{"compound": "amorphous mixed oxide of indium, gallium and zinc in the atomic proportions 2:1:2", "system": "Ga atom (bonded to 4 O; to 5 O without the defect; 2.14 Å from the defect) at an O vacancy (charge 0; the missing O was bonded to 2 In and 1 Ga; nearest metals In at 1.5 Å, In at 2.0 Å, Ga at 2.1 Å, Ga at 3.2 Å and Zn at 3.4 Å)", "method": "HSE06 on r²SCAN geometries", "remark": "such values missed their lab check; a learned potential made the glass", "quadrupole coupling C_Q of ⁷¹Ga [MHz]": 19.6}
{"compound": "amorphous In-Ga-Zn oxide (In:Ga:Zn = 2:3:1)", "system": "Ga atom (with a share of the trapped electrons; neighbours O at 1.88, 1.88 and 2.07 Å; nearest metal In at 2.72 Å; 1.45 Å from the defect) at an O vacancy (charge 0; the missing O was bonded to 2 In and 1 Ga; nearest metals Ga at 1.5 Å, In at 2.4 Å, In at 2.5 Å, Zn at 2.9 Å and Ga at 2.9 Å)", "method": "HSE06 on r²SCAN geometries", "remark": "such values missed their lab check; a learned potential made the glass", "quadrupole coupling C_Q of ⁷¹Ga [MHz]": 23.5, "field-gradient asymmetry η": 0.12}
{"compound": "amorphous gallium-zinc oxide (5:1 Ga:Zn)", "system": "Ga atom (neighbours O at 1.82, 1.83, 1.87 and 1.92 Å; nearest metal Ga at 2.98 Å; 2.06 Å from the defect) at an O vacancy (charge +2; the missing O was bonded to 3 Ga; nearest metals Ga at 2.0 Å, Ga at 2.1 Å, Ga at 2.7 Å, Ga at 2.9 Å and Ga at 3.3 Å)", "method": "r2SCAN", "remark": "such values missed their lab check; a learned potential made the glass; includes a lasting rearrangement of the glass", "quadrupole coupling C_Q of ⁷¹Ga [MHz]": 35.2, "field-gradient asymmetry η": 0.24}
{"compound": "amorphous indium-gallium oxide (1:2 In:Ga)", "system": "Ga atom (bonded to 4 O at 1.83 to 1.91 Å), quenched sample no. 8, free of defects", "method": "LAK on r²SCAN geometries", "remark": "such values missed their lab check; a learned potential made the glass", "quadrupole coupling C_Q of ⁷¹Ga [MHz]": 16.0}
{"compound": "Ga2O3 with an amorphous structure", "system": "Ga atom (with a share of the trapped electrons; neighbours O at 1.91, 1.95 and 2.01 Å; nearest metal Ga at 2.45 Å; 1.63 Å from the defect) at an O vacancy with one H 2.5 Å away (charge -1; as H on metal; the missing O was bonded to 3 Ga; the metals nearest to the vacant site are Ga at 1.1 Å, Ga at 1.6 Å, Ga at 2.5 Å, Ga at 3.1 Å and Ga at 3.4 Å)", "method": "LAK on r²SCAN geometries", "remark": "such values missed their lab check; a learned potential made the glass; metals trap two of the electrons", "quadrupole coupling C_Q of ⁷¹Ga [MHz]": -28.2, "field-gradient asymmetry η": 0.42}
{"compound": "amorphous mixed oxide of indium, gallium and zinc in the atomic proportions 1:4:1", "system": "Ga atom (bonded to 4 O and 1 H; to 4 O without the defect; 1.86 Å from the defect) at interstitial H (charge -1; as H on metal; nearest metals In at 1.9 Å, Ga at 1.9 Å, Zn at 2.6 Å, Ga at 2.8 Å and Zn at 3.1 Å)", "method": "LAK on r²SCAN geometries", "remark": "such values missed their lab check; a learned potential made the glass; usually not the lowest form at this charge; includes a lasting rearrangement of the glass; the sign means little, as η is near 1", "quadrupole coupling C_Q of ⁷¹Ga [MHz]": -12.6}
{"compound": "amorphous indium-gallium oxide (1:1 In:Ga)", "system": "Ga atom (bonded to 5 O; 2.72 Å from the defect) at an O vacancy holding two H (charge +2; as one H on metal and a hydroxyl; the missing O was bonded to 2 In and 1 Ga; nearest metals Ga at 1.8 Å, In at 2.3 Å, In at 2.9 Å, In at 3.7 Å and Ga at 3.7 Å)", "method": "HSE06 on r²SCAN geometries", "remark": "such values missed their lab check; a learned potential made the glass", "quadrupole coupling C_Q of ⁷¹Ga [MHz]": -23.3}
{"compound": "amorphous indium-gallium oxide (1:5 In:Ga)", "system": "Ga atom (bonded to 4 O; 3.65 Å from the defect) at an O vacancy (charge 0; the missing O was bonded to 1 In and 2 Ga; nearest metals Ga at 1.5 Å, Ga at 1.7 Å, In at 2.2 Å, Ga at 3.5 Å and Ga at 3.6 Å)", "method": "LAK on r²SCAN geometries", "remark": "such values missed their lab check; a learned potential made the glass", "quadrupole coupling C_Q of ⁷¹Ga [MHz]": -9.0}
{"compound": "amorphous gallium-zinc oxide (1:1 Ga:Zn)", "system": "Ga atom (bonded to 4 O at 1.83 to 1.86 Å) (the lower in coupling of 2 such), quenched sample no. 6, free of defects", "method": "r²SCAN with semicore states", "remark": "such values missed their lab check; a learned potential made the glass", "quadrupole coupling C_Q of ⁷¹Ga [MHz]": -9.6}
{"compound": "amorphous indium-gallium oxide (3:1 In:Ga)", "system": "Ga atom (bonded to 4 O; 3.67 Å from the defect) at interstitial H (charge -1; as H on metal; nearest metals Ga at 1.7 Å, In at 2.0 Å, Ga at 2.6 Å, In at 3.6 Å and Ga at 3.7 Å)", "method": "r2SCAN", "remark": "such values missed their lab check; a learned potential made the glass; usually not the lowest form at this charge", "quadrupole coupling C_Q of ⁷¹Ga [MHz]": -20.2, "field-gradient asymmetry η": 0.59}
{"compound": "amorphous gallium-zinc oxide (2:1 Ga:Zn)", "system": "Ga atom (bonded to 4 O; 3.74 Å from the defect) at an O vacancy with one H 4.1 Å away (charge -1; as H on metal; the missing O was bonded to 2 Ga and 1 Zn; the metals nearest to the vacant site are Zn at 1.3 Å, Ga at 1.4 Å, Ga at 2.5 Å, Ga at 3.3 Å and Ga at 3.7 Å)", "method": "HSE06 on r²SCAN geometries", "remark": "such values missed their lab check; a learned potential made the glass; metals trap two of the electrons; includes a lasting rearrangement of the glass", "quadrupole coupling C_Q of ⁷¹Ga [MHz]": 16.7}
{"compound": "amorphous indium-gallium oxide (2:1 In:Ga)", "system": "Ga atom (bonded to 4 O; 2.55 Å from the defect) at interstitial H (charge +1; as a hydroxyl; nearest metals In at 2.5 Å, Ga at 2.6 Å, In at 2.6 Å, Ga at 2.8 Å and In at 2.8 Å)", "method": "HSE06 on r²SCAN geometries", "remark": "such values missed their lab check; a learned potential made the glass", "quadrupole coupling C_Q of ⁷¹Ga [MHz]": 21.4}
{"compound": "amorphous gallium-zinc oxide (1:2 Ga:Zn)", "system": "Ga atom (bonded to 4 O; 3.98 Å from the defect) at an O vacancy with one H 2.1 Å away (charge +1; as H on metal; the missing O was bonded to 3 Ga; the metals nearest to the vacant site are Ga at 1.9 Å, Ga at 2.2 Å, Ga at 2.4 Å, Zn at 2.6 Å and Zn at 2.7 Å)", "method": "HSE06 on r²SCAN geometries", "remark": "such values missed their lab check; a learned potential made the glass", "quadrupole coupling C_Q of ⁷¹Ga [MHz]": 23.9}
{"compound": "amorphous mixed oxide of indium, gallium and zinc in the atomic proportions 2:1:3", "system": "Ga atom (bonded to 4 O at 1.87 to 1.94 Å), quenched sample no. 4, free of defects", "method": "LAK on r²SCAN geometries", "remark": "such values missed their lab check; a learned potential made the glass", "quadrupole coupling C_Q of ⁷¹Ga [MHz]": 18.1}
{"compound": "amorphous mixed oxide of indium, gallium and zinc in the atomic proportions 2:1:1", "system": "Ga atom (bonded to 4 O at 1.81 to 1.95 Å) (the higher in coupling of 2 such), quenched sample no. 8, free of defects", "method": "LAK on r²SCAN geometries", "remark": "such values missed their lab check; a learned potential made the glass", "quadrupole coupling C_Q of ⁷¹Ga [MHz]": 23.1}
{"compound": "amorphous InGaZnO4 (cooled at 3 K/ps)", "system": "Ga atom (bonded to 5 O at 1.87 to 2.14 Å), defect-free, quenched sample 6", "method": "LAK on r²SCAN geometries", "remark": "such values missed their lab check; a learned potential made the glass", "quadrupole coupling C_Q of ⁷¹Ga [MHz]": -17.4}